Computed values

## decomposition CHCHCHC* → CHCHC* + CH* on θ-CuAl2(101) with Al/Cu termination
rev-vdW-DF2 results
C-C distance in the transition state (breaking bond): 2.14 Å
magnitude of the transition state's imaginary frequency (rigid slab): 355 cm-1
net Bader charge on the adsorbate in the transition state: -3.93 e
zero-point correction to the forward barrier: -0.10 eV

## the reaction cyclo[CCCHCHCH]* → CCHCHCHC* on Rh(100)
rev-vdW-DF2 results
C-C distance in the transition state (breaking bond): 2.07 Å
magnitude of the transition state's imaginary frequency (rigid slab): 461 cm-1
net Bader charge on the adsorbate in the transition state: -0.40 e
zero-point correction to the forward barrier: -0.08 eV